When yttrium aluminium monoclinic (YAM) is calculated with a fit to the RPA's screening (on r2SCAN's bands), the range-separation parameter is 1.37 Å⁻¹.

When spinel ZnGa2O4 (space group Fd-3m) is calculated with a fit to the RPA's screening (on r2SCAN's bands), the range-separation parameter is 1.48 Å⁻¹.

We ran a fit to the RPA's screening (on r2SCAN's bands) on AgCuZnSiTe4 (space group #82) and found that its range-separation parameter is 1.17 Å⁻¹.

When wurtzite ZnSe (space group P63mc) is calculated with a fit to the RPA's screening (on r2SCAN's bands), the range-separation parameter is 1.23 Å⁻¹.

We ran a fit to the RPA's screening (on r2SCAN's bands) on ordered Mg0.25Hg0.25Cd0.5Se (space group #121) and found that its range-separation parameter is 1.15 Å⁻¹.

We ran a fit to the RPA's screening (on r2SCAN's bands) on AgZn2AlSe4 (space group #121) and found that its range-separation parameter is 1.22 Å⁻¹.

We ran a fit to the RPA's screening (on r2SCAN's bands) on calcio-olivine (dicalcium silicate) and found that its range-separation parameter is 1.41 Å⁻¹.

When ordered CdTe0.25S0.75 (space group #215) is calculated with a fit to the RPA's screening (on r2SCAN's bands), the range-separation parameter is 1.20 Å⁻¹.

We ran a fit to the RPA's screening (on r2SCAN's bands) on LaCuSe2 (space group #14) and found that its range-separation parameter is 1.28 Å⁻¹.

When Sr4Cu2O7 (space group #14) is calculated with a fit to the RPA's screening (on r2SCAN's bands), the range-separation parameter is 1.33 Å⁻¹.

When α-germanium selenide (space group #62) is calculated with a fit to the RPA's screening (on r2SCAN's bands), the range-separation parameter is 1.22 Å⁻¹.

When Ca2NCl (space group R-3m) is calculated with a fit to the RPA's screening (on r2SCAN's bands), the range-separation parameter is 1.33 Å⁻¹.